## Li2GeTeO6 (R3)
PBEsol results
average ε∞: 3.590
directionally averaged long-wavelength refractive index: 1.895
birefringence Δn (ne − no): -0.206

## Co, (110) film, about 8 Å thick
PBE results
electron work function: 4.4 eV

## Au, (111) slab, thickness: approx. 12 Å
PBEsol results
DOS near EF (about ±0.2 eV): 0.303 states/eV per atom

## Ge3Si5 (C2/c), neutral Ge-on-Si antisite (site 3 of 3), 32-atom cell
PBE results
average displacement of first-nearest-neighbor atoms away from the defect site: 0.043 angstrom
largest displacement of a host atom: 0.045 angstrom

## Ga3As2Sb (C2), (100) surface, 18.5 Å film
PET-OMAD-S (machine-learned potential) results
specific surface energy: 0.5 J m⁻²

## Pt4Se3STe4, nanosheet
r2SCAN results
remark: doubtful: the cell and its end members may not have kept one structure
mixing enthalpy ΔH_mix with respect to PtSeTe and PtSTe in the same 2D structure: -1.421 meV atom⁻¹

## SrCu2N2 (P2/m), (110) surface, 12.5 Å film
r2SCAN results
specific surface energy: 0.0 J m⁻²

## Bi2SSeTe (R3m), sheet, 3 layers
PBE+D3(BJ) results
calculated bandgap: 0.5 eV